Simulation summary

Formula & System & Theory & Remark & Work function of the adsorbate-covered surface [eV] \\
\hline
bare, unpassivated (001) surface of the C54 polymorph of TiSi$_{2}$ & intact adsorbed InMe3, coverage 0.64 per nm² & r2SCAN on r2SCAN+rVV10 geometries & the thin slab distorts; the surface is metastable, as it has a lower form; at best metastable, as a reacted form is lower & 3.90 \\
bare CoSi$_{2}$(111) slab whose topmost trilayer is Si–Co–Si & intact adsorbed EtCOOH, coverage 0.91 per nm² & r2SCAN on r2SCAN+rVV10 geometries & at best metastable, as a reacted form is lower & 4.00 \\
clean TiN(100) & intact adsorbed Pt(MeCp)Me3, coverage 0.86 per nm² & r2SCAN on r2SCAN+rVV10 geometries & partly dissociated, with a bond stretched by over 18% & 3.41 \\
Ir(111) (clean surface) & intact adsorbed Mo(CO)6, coverage 0.98 per nm² & r2SCAN on r2SCAN+rVV10 geometries & at best metastable, as a reacted form is lower & 5.86 \\